First-principles data

1. Ir/Ir(111), single adatom at an A-type step with alternating Ir and In edge atoms: DFT-PBEsol (remark: the adatom is metastable, as it's lower once it enters or rearranges the surface; the added element's arrangement is assumed) energy at the step's foot relative to the terrace -1.529 eV